First-principles data

Q: What does DFT-HSE06 give for potassium sodium iron fluoride (K<sub>2</sub>NaFeF<sub>6</sub>) (Fm-3m)?
A: The calculated largest eigenvalue gap in the neighborhood of the Fermi level is 5.266 eV, the calculated electronic gap between occupied and empty levels is 5.266 eV and the largest on-site spin moment is 4.107 Bohr magnetons.

Task: estimate the PBEsol+DMFT result for calcium manganese ruthenium germanide (CaMnRuGe<sub>2</sub>) (I-4m2).
Answer: max. long-lived d moment (PM state) 2.737 Bohr magnetons and largest instantaneous d-shell magnetic moment 3.087 Bohr magnetons